## hexagonal GaN, point defect Co_Ga, charge 0, spin 2, about Cs symmetry, nucleus: Ga with 4 N at 1.94 to 1.96 Å, 3.18 Å from the atom with the most spin
PBEsol on HSE06 geometries results
remark: not a gapped ground state in this method
CQ(⁶⁹Ga): 2.51 MHz
Voronoi atomic spin population ρ: 0.011 electrons

## β-Ga₂O₃, point defect Mn_Ga, charge +1, spin 3/2, on the Ga site with 6 O at a mean 2.00 Å, about Cs symmetry, nucleus: Ga with 4 O at 1.82 to 1.89 Å, 3.31 Å from the atom with the most spin
PBEsol on HSE06 geometries results
CQ(⁶⁹Ga): 16.4 MHz
Voronoi atomic spin population ρ: 0.004 electrons